DFT results

| Crystal | Case | Theory | Remark | Reaction enthalpy at 298 K [eV] |
|---|---|---|---|---|
| reaction Co(iPr-dad)2(g) + 2 SiH4(g) → CoSi2(s) + 4 CH3CHCH2(g) + 4 HCN(g) + 6 H2(g) | iPr-dad: 1,4-diisopropyl-1,4-diazabutadiene | ωB97M(2) with measured sublimation enthalpies and rev-vdW-DF2's formation energy of the solid | the same calculation in ωB97M-V missed its lab check | 4.84 |
| reaction Ru(EtCp)2(g) + 7 N2H4(g) → Ru(s) + 14 HCN(g) + 16 H2(g) | - | CCSD(T) with measured sublimation enthalpies | - | 10.95 |
| reaction IrF6(g) + B2H6(g) → Ir(s) + 2 BF3(g) + 3 H2(g) | - | ωB97M(2) with measured sublimation enthalpies | the same calculation in ωB97M-V missed its lab check | -13.72 |
| reaction IrF6(g) + 7 AlI3(g) → IrAl(s) + 6 AlFI2(g) + 9/2 I2(g) | - | ωB97M-V with measured sublimation enthalpies and rev-vdW-DF2's formation energy of the solid | this method missed its lab check | -7.76 |
| net ALD reaction TiI4(g) + 4 SiH3N(CH3)2(g) → TiSi2(s) + 8 H2(g) + 2 SiI2(g) + 4 CH3NCH2(g) | - | CCSD(T) with measured sublimation enthalpies and rev-vdW-DF2's formation energy of the solid | - | 7.54 |
| reaction MoHCp(CO)3(g) + 5/2 HCHO(g) → Mo(s) + 5/2 C2H2(g) + 11/2 CO(g) + 3 H2(g) | - | CCSD(T) with measured sublimation enthalpies | - | 5.85 |
| reaction 5/2 [Al(N(CH3)2)3]2(g) + TaCl5(g) → Ta(s) + 5 Al(N(CH3)2)2Cl(g) + 5 CH3NCH2(g) + 5/2 H2(g) | - | ωB97M(2) with measured sublimation enthalpies | the same calculation in ωB97M-V missed its lab check | 9.90 |
| reaction Ni(iPr-amd)2(g) + 2 SiH3CH3(g) → NiSi2(s) + 2 CH3CH(CH3)NCCH2(g) + 2 CH3CN(g) + 2 C2H2(g) + 9 H2(g) | iPr-amd: N,N'-diisopropylacetamidinate | ωB97M-V with measured sublimation enthalpies and rev-vdW-DF2's formation energy of the solid | this method missed its lab check | 9.94 |
| reaction 2 CoH(PF3)4(g) + 9 Al(CH3)3(g) + 7/2 H2(g) → Co2Al9(s) + 8 PF3(g) + 18 CH3(g) + 9 CH4(g) | - | ωB97M-V with measured sublimation enthalpies and rev-vdW-DF2's formation energy of the solid | this method missed its lab check | 24.87 |
| reaction Rh(EtCp)(chd)(g) + 13 NH3(g) → Rh(s) + 13 HCN(g) + 43/2 H2(g) | chd: 1,3-cyclohexadiene | ωB97M(2) with measured sublimation enthalpies | the same calculation in ωB97M-V missed its lab check | 23.01 |
| reaction Mo(N(CH3)2)4(g) + Si2H6(g) → MoSi2(s) + 4 HN(CH3)2(g) + H2(g) | - | ωB97M(2) with measured sublimation enthalpies and rev-vdW-DF2's formation energy of the solid | the same calculation in ωB97M-V missed its lab check | -3.97 |
| reaction Co(iPr-dad)2(g) + 3/2 Si2Cl6(g) → CoSi(s) + 2 SiCl2(g) + 2 CH3CN(g) + 3/2 C2H4(g) + 9/2 C2H2(g) + 5 HCl(g) + 2 NH3(g) | iPr-dad: 1,4-diisopropyl-1,4-diazabutadiene | ωB97M(2) with measured sublimation enthalpies and rev-vdW-DF2's formation energy of the solid | the same calculation in ωB97M-V missed its lab check | 18.06 |